Computed values

W3Mo3PtAg [No. 47] | DFT-PBEsol | formation energy 0.19 eV/atom
W3VS6Se2 [No. 156] | DFT-PBE | net magnetic moment 0.07 μB/atom
Ga5SbSe2Te7 [No. 156] | r2SCAN+rVV10 | density of states within about 0.4 eV of the Fermi level 0.327 states/eV per atom
CdCl2-type NiCl2, at 3 GPa | SCAN | net magnetic moment 0.67 μB/atom
W4S3Se4Te [No. 8], uniaxially strained by +1.6% along [010], zero transverse strain | rev-vdW-DF2 (remark: doubtful) | mean electron effective mass 0.46 m_e
LiFePO4 [No. 82] | PET-OMat-S (machine-learned potential) | energy relative to the Pnma structure 64.94 meV/atom
Lu2SbBi [No. 166] | DFT-PBEsol | formation energy -0.89 eV/atom
In2GaP3 [No. 119] | DFT (LDA) | elastic constant C33 112.7 GPa | elastic constant C44 50.66 GPa | Poisson's ratio (Hill average) 0.282 | Vickers hardness (empirical estimate) 5.864 GPa | longitudinal speed of sound in a polycrystal 5.208 km/s | transverse speed of sound in a polycrystal 2.869 km/s